Computed values

compound; symmetry; system; method; remark; calculated band gap [eV]; experimental value
Sc2SbTe; R3m; (11-20) facet, slab thickness = 6.0 Å; MS0; -; 0.00; -
Fr2Se; Fm-3m; -; GAM; -; 0.81; -
monoclinic wolframite-type copper(II) tungstate; -; (010) facet, slab thickness = 16.6 Å; HSE; not the ground state; 2.83; CuWO4 (phase not stated): band gap = 2.3 eV (approximate, n-type)
ordered Ga0.6Al0.4As0.2P0.6Sb0.2; C2; -; B1WC; -; 1.57; -
FePd6Zn5; C2/m; (100) surface, 6.5 Å film; optB88-vdW; -; 0.00; -
SnP2; Pa-3; -; HSE; -; 0.00; -
manganese metal; R-3m; (10-11) facet, slab thickness = 10.6 Å; optPBE-vdW; doubtful; 0.00; bulk Mn (β, P4132): band gap = 0 eV (metallic, no gap)
Pb2SnS3; Pmmn; (001) surface, 11.8 Å film; GGA-PBEsol; -; 0.92; -
Sc2CF2; R-3m; ultrathin sheet, N = 2 layers; HSE06+D3; -; 1.91; -
Mg2InBi; Pmmn; -; r²SCAN+D4+SOC; -; 0.00; -
Sc3Zn4Al2; C2/m; (110) facet, slab thickness = 7.7 Å; r²SCAN; -; 0.00; -
Mo2VO6; P4_2/mnm; -; BEEF-vdW; -; 0.00; -